When a Ga atom (bonded to 4 O; 3.01 Å from the defect) at an O vacancy holding two H (charge 0; as two H on metals; the missing O was bonded to 1 In and 2 Ga; nearest metals Ga at 2.0 Å, In at 2.0 Å, Ga at 2.4 Å, Ga at 3.0 Å and Ga at 3.2 Å) in amorphous In-Ga oxide (In:Ga = 1:5) is calculated with HSE06 on r²SCAN geometries (remark: such values missed their lab check; a learned potential made the glass; the sign means little, as η is near 1), the ⁷¹Ga quadrupole coupling C_Q (eQV_zz/h) is -16.3 MHz. We ran r2SCAN on a Ga atom (with a share of the trapped electrons; neighbours O at 1.88, 1.95, 2.03 and 2.09 Å; nearest metal Ga at 2.41 Å; 2.56 Å from the defect) at interstitial H (charge -1; as a hydroxyl; nearest metals Ga at 2.4 Å, Ga at 2.6 Å, Ga at 2.7 Å, Zn at 3.0 Å and Ga at 3.2 Å) in a-GaZnO (Ga:Zn = 5:1) (remark: such values missed their lab check; a learned potential made the glass; metals trap two of the electrons) and found that its ⁷¹Ga quadrupole coupling C_Q (eQV_zz/h) is -32.3 MHz and its asymmetry parameter of the nuclear quadrupole interaction is 0.17.